Calculated properties

| crystal | symmetry | system | method | remark | calculated band gap [eV] | observed |
|---|---|---|---|---|---|---|
| Ni3Si4 | C2/m | (001) surface, 9.0 Å film | GGA-PBEsol | - | 0.00 | - |
| Al₅Pd₂Zr | I4/mmm, No. 139 | - | HSE | - | 0.00 | - |
| cubic BP | - | - | GFN1-xTB (tight binding) | - | 2.08 | band gap = 2.1 eV (zincblende, 300 K) |
| Nb₄BSi | P4/mcc, No. 124 | (101) facet, 7.6 Å thick | HSE | - | 0.00 | - |
| MoW₂Ta₃ | P2/m, No. 10 | - | GGA-PBEsol | - | 0.00 | - |
| Pt₆CdMg₃Si₂ | R3m, No. 160 | - | N12 | - | 0.00 | - |
| AsP₃ | Cm, No. 8 | - | HSE06+D3(BJ) | doubtful | 0.40 | - |
| Ti2NbSi6 | C222 | (001) surface, 6.6 Å film | GGA-PBEsol | - | 0.00 | - |
| NiMn₂Pt₆Fe₃ | C2/m, No. 12 | - | HSE12s | not the ground state | 0.00 | - |
| HfZrN2 | P-6m2 | (11-20) surface, 9.4 Å film | optB88-vdW | - | 0.00 | - |
| Au₃AgK₄C₈ | Fmmm, No. 69 | - | DD-RSH-CAM | - | 4.44 | - |
| Cs4PtO4 | C2/m | (010) surface, 6.6 Å film | HSE | - | 1.18 | - |
| CaPdBi | - | (100) film, about 11 Å thick (on the ordered crystal's own axes), with Sb for the outermost Bi | LDA | - | 0.00 | - |
| AlGaInAs₃ | P3m1, No. 156 | (112̄0) facet, 4.1 Å thick | SCAN | - | 1.95 | - |
| ZnTe | P6₃mc, No. 186 | (101̄0) facet, 7.4 Å thick | HSE06@PBE | - | 2.25 | bulk ZnTe (phase not stated): band gap = 2.26 eV (300 K, direct; zincblende and wurtzite not distinguished) |
| Sn₆Au₂NiPd | P2₁/c, No. 14 | - | HSE | - | 0.00 | - |